## amorphous In-Ga-Zn oxide (In:Ga:Zn = 5:1:3), In atom (bonded to 4 O; to 5 O without the defect; 2.88 Å from the defect) at interstitial H (charge -1; as a hydroxyl; nearest metals Zn at 2.4 Å, Zn at 2.5 Å, In at 2.5 Å, In at 2.9 Å and In at 3.3 Å)
LAK on r2SCAN geometries results
remark: such values missed their lab check, which had only other elements; a learned potential made the glass; it may ionize in a larger cell; metals trap two of the electrons, and in HSE06 such forms are almost never as stable as charge +1; includes a lasting rearrangement of the glass
QCC C_Q for In-115: -151 MHz